Calculated properties

1. Ga₂S₃ (gallium sesquisulfide) (space group Cm), (010) facet, 5.5 Å film: GGA-PBEsol ionization energy 5.60 eV
2. ScPd₂In₂ (space group P3̄m1), neutral Sc_In defect, 30-atom cell: LDA density of states within about 0.4 eV of the Fermi level 0.409 states/eV per atom
3. InAl₃P₃As (space group Amm2): DSH+SOC calculated widest gap near the Fermi level 1.691 eV, calculated gap between filled and empty levels 1.691 eV
4. LaPdIn₂ (001) surface (space group Cmcm), 7.5 Å film: r²SCAN surface energy 1.10 J/m²
5. Ta₂Mo₂CN (space group P3̄m1), B_C defect, 1 in 4: r²SCAN density of states within about 0.4 eV of the Fermi level 0.524 states/eV per atom
6. Hf₄Co₇Ge₆ (space group Im3̄m), Ni_Co defect (6-fold site), 7.14% Ni: r2SCAN+SOC density of states within about 0.4 eV of the Fermi level 0.511 states/eV per atom
7. CuBC₄N₄ (copper(I) tetracyanoborate) (space group P4̄3m), Ga_N defect, 1 in 16: LDA net spin moment of the cell 2 μB, largest spin moment on one atom 1.601 μB
8. In2Bi2Te5 (space group P-3m1), Sn substituting for In, 1 in 8: rVV10 substitution energy -0.13 eV